{"formula": "Au4ZrLu", "sg": "C2/m, no. 12", "xc": "GGA-PBE", "mean interatomic distance between gold and its 10 nearest neighbouring atoms [Å]": 2.971}